DFT results

Within r2SCAN+rVV10, C26H20N6O12 (space group #2) is found to have an electron effective mass at 6° from the normal to the ac plane of 6.0 mₑ and an electron effective mass at 4° from the a axis of 50 mₑ.